Compound & Space group & System & Method & Result \\
\hline
AgCuIn4 & Fmmm & neutral missing In atom (VIn) (site 2 of 2), calculated in a cell of 24 atoms & HSE06 & density of states N(E) averaged over approximately E_F ± 0.4 eV 0.340 states/eV per atom \\
Ba2Al4Si3Ge & C222 & Sb substituting for Si (5-fold site), 1 in 9 & HSE06 & density of states N(E) averaged over approximately E_F ± 0.4 eV 0.294 states/eV per atom \\
ordered HfTa2.5Nb0.5C3 & R3m & pair arrangement: intermediate & r2SCAN & density of states N(E) averaged over approximately E_F ± 0.4 eV 0.389 states/eV per atom; E_int of the pair (< 0 for attraction) 0.078 eV \\
MoSi4Ti3 & Pmmm & W on the Mo site (WMo), 1/4 substitution & PBEsol & density of states N(E) averaged over approximately E_F ± 0.4 eV 0.619 states/eV per atom \\
Mg3PtPd2Zn3 & P-62m & - & r2SCAN & density of states N(E) averaged over approximately E_F ± 0.4 eV 0.325 states/eV per atom \\
RhTa5 & P4/mmm & Nb on the Ta site (NbTa) (site 2 of 3), 1/20 substitution & r2SCAN+rVV10 & density of states N(E) averaged over approximately E_F ± 0.4 eV 0.778 states/eV per atom \\
LaNiO3 & Imma & neutral missing O atom (VO) (5-fold site), calculated in a cell of 40 atoms & HSE06 & density of states N(E) averaged over approximately E_F ± 0.4 eV 0.041 states/eV per atom; spin polarization around the Fermi energy 88.30 %; net μ_spin per cell 8 μB; largest atomic spin magnetic moment 1.509 μB \\
N3Y4 & I4/mmm & - & optB88-vdW & density of states N(E) averaged over approximately E_F ± 0.4 eV 0.363 states/eV per atom \\
In8PdPt3Zr4 & I4/mmm & - & r2SCAN+SOC & density of states N(E) averaged over approximately E_F ± 0.4 eV 0.424 states/eV per atom \\
Ag4Al3 & R3 & neutral H interstitial, 28-atom cell & LDA & density of states N(E) averaged over approximately E_F ± 0.4 eV 0.301 states/eV per atom \\
AlCNbTi & P-3m1 & Hf on the Ti site (HfTi), dopant: Hf, 25% & LDA & density of states N(E) averaged over approximately E_F ± 0.4 eV 0.359 states/eV per atom \\
A15 Cr3Ge & - & - & rSCAN & density of states N(E) averaged over approximately E_F ± 0.4 eV 0.731 states/eV per atom \\
Au2Cu3Zn3 & Pmmm & neutral Au vacancy, 32-atom cell & HSE06 & density of states N(E) averaged over approximately E_F ± 0.4 eV 0.235 states/eV per atom \\
ClMnO3Sr2 & P4/nmm & - & LDA & density of states N(E) averaged over approximately E_F ± 0.4 eV 0.193 states/eV per atom; spin polarization around the Fermi energy 90.43 %; largest atomic spin magnetic moment 3.507 μB \\
δ-MoN & P63mc & - & r2SCAN+rVV10 & density of states N(E) averaged over approximately E_F ± 0.4 eV 0.363 states/eV per atom \\
AlN6NbW4 & P3m1 & - & BEEF-vdW & density of states N(E) averaged over approximately E_F ± 0.4 eV 0.600 states/eV per atom \\